DFT results

| compound | symmetry | system | functional | remark | result |
|---|---|---|---|---|---|
| a single Pd adatom on bare tetragonal W2N(001), of the β-Mo2N type | - | - | transition-state theory on r2SCAN+rVV10 with rev-vdW-DF2's prefactor | this method missed its lab check on barriers; the slab's magnetism may be an artefact; the surface is metastable, as it has a lower form | jump rate per path in the next-easiest direction after the easiest at 25 °C 3.7e-12 s⁻¹; jump rate per path in the next-easiest direction after the easiest at 100 °C 2.6e-07 s⁻¹; jump rate per path in the next-easiest direction after the easiest at 250 °C 0.089 s⁻¹; jump rate per path in the next-easiest direction after the easiest at 400 °C 100 s⁻¹ |
| amorphous oxide of Ga and Zn in the atomic ratio 1:5 | - | hydroxyl's O at interstitial H (charge +1) | HSE06 on r2SCAN geometries | such values missed their lab check; a learned potential made the glass; some sites include a lasting rearrangement of the glass | site-averaged magnitude of C_Q for ¹⁷O (28 sites) 5.51 MHz; smallest magnitude of C_Q = e²qQ/h for ¹⁷O among 28 sites 3.91 MHz; largest absolute ¹⁷O NQCC (C_Q) of 28 oxygen sites 6.96 MHz; 1σ scatter of absolute ¹⁷O C_Q values over 28 sites 1.00 MHz; site-averaged magnitude of C_Q for ¹⁷O coordinated to 1 Ga and 2 Zn (5 sites) 5.43 MHz; mean ¹⁷O abs(C_Q), 19 sites bonded to 3 Zn 5.42 MHz |
| the second intermediate in the aqueous cleavage of the Si-O bond of SiF3-OSi(NH2)3 (a cluster model of silicon oxynitride) by H3PO4 | - | 3 further explicit waters, etchant at 1 mol/L, associative path; at this point: adduct | ωB97M-V/SMD//B3LYP-D4 | - | WBI of the Si–O bond to the leaving group 0.54; IAO charge on the central Si atom 1.94 e; q$_{IAO}$(leaving O) -0.99 e |
| Te-I | - | cobalt interstitial | r2SCAN+rVV10 | - | shortest Co–Te separation, defect charge +1 2.55 angstrom; shortest Co–Te separation, defect charge 0 2.49 angstrom |
| fluorinated monoclinic ZrO$_2$(001), with 7.5 bridging F per nm², after replacing 2.8 O per nm² by 2 F each | - | reaction O(surface) + 2 HF(g) → 2 F(surface) + H2O(g), 1.07 nm² cell | rev-vdW-DF2//r2SCAN+rVV10 | not checked against measurements; a rebuilt layer, which a real surface needn't reach | average reaction energy from zero to this coverage -1.54 eV; mean reaction energy between 1.9 nm⁻² and this coverage -1.44 eV |
| amorphous In-Ga-Zn oxide (In:Ga:Zn = 1:3:2) | - | O atom (bonded to 2 In and 1 Ga; 3.00 Å from the defect) at an O vacancy (charge +2; the missing O was bonded to 1 In and 2 Ga; nearest metals Ga at 2.4 Å, In at 2.5 Å, Ga at 2.5 Å, Zn at 2.9 Å and Zn at 3.3 Å) | LAK on r2SCAN geometries | such values missed their lab check; a learned potential made the glass | ¹⁷O NMR quadrupolar coupling parameter C_Q 5.67 MHz |
| α-Al$_2$O$_3$ | R-3c | silver interstitial, charge 0, spin 1/2, about C3 symmetry, nucleus: O with 3 Al at 1.80 to 1.90 Å and 1 Ag at 2.22 Å, 2.46 Å from the atom with the most spin, mean of 3 alike | r2SCAN on HSE06 geometries | this charge is never the stable one | ¹⁷O quadrupole coupling constant 2.43 MHz; Voronoi atomic spin population ρ 0.108 electrons |
| the reactant complex of the gas-phase protolysis GaF3 + HN(CH3)2 → Ga(N(CH3)2)F2 + HF | - | singlet | PW6B95-D3(BJ)//ωB97X-D3(BJ) | not checked against measurements | 298 K enthalpy referenced to the isolated reactants -173.5 kJ mol⁻¹ |
| first-order saddle point of the gas-phase silylation reaction Ti(CH$_3$CH(CH$_3$)O)4 + Si$_2$H$_6$ -> Ti(CH$_3$CH(CH$_3$)O)3(SiH$_3$) + SiH$_3$OCH(CH$_3$)$_2$ | - | singlet path | ωB97X-D3(BJ) | - | Si···O separation in the nascent bond 1.80 angstrom; Mayer bond order between the bond-forming Si and O atoms 0.67 |
| gas-phase formation of SiH$_3$Cl and CH$_4$ from SiH$_2$ClCH$_3$ and H$_2$ by protonolysis | - | - | PW6B95-D3(BJ)//ωB97X-D3(BJ) | - | enthalpy change of the reaction at 298 K -7.4 kJ mol⁻¹ |
| near-interface Ge dangling bond (back bonds: 2 Ge, 1 O) in HfO$_2$ on Ge(001) | - | 0.4 Å into the Ge from interface 2, the lower (001) face of Ge against HfO2, total charge 0, reaction: Ge-H + H′2 → Ge-H′ + HH′ | r²SCAN | one path at one site in one model; an end point may not be fully relaxed; more than one step, with one saddle converged; the path dips below its start; only H's modes are counted; not checked against measurements | ZPE correction to the forward barrier (H) -0.042 eV; ZPE correction to the forward barrier (D) -0.030 eV; ΔE$_{ZPE}$,rev (H) -0.043 eV; zero-point energy correction to the reverse barrier for deuterium -0.030 eV; change in reaction energy due to zero-point energy, for hydrogen 0.001 eV; ZPE correction to ΔE$_{rxn}$ with D in place of H 0.000 eV |
| amorphous oxide of In and Ga in the atomic ratio 1:5 | - | O atom (bonded to 3 Ga; 3.61 Å from the defect) at an O vacancy (charge 0; the missing O was bonded to 1 In and 2 Ga; nearest metals In at 1.8 Å, Ga at 1.8 Å, Ga at 3.0 Å, Ga at 3.1 Å and Ga at 3.5 Å) | r²SCAN | such values missed their lab check; a learned potential made the glass | ¹⁷O NMR quadrupolar coupling parameter C_Q 5.49 MHz; asymmetry parameter η of the electric field gradient tensor 0.50 |